First-principles data

Crystal & Symmetry & Method & Volume [Å³/atom] \\
\hline
GaNi5S & P4/mmm, #123 & DFT-r2SCAN & 11.3 \\
Nb2LiO5 & P1, #1 & DFT-r2SCAN & 11.6 \\
Fe2DySi2 & I4/mmm, #139 & DFT-r2SCAN & 15.5 \\
chalcopyrite MgGeAs2 & - & DFT-HSE06 & 24.7 \\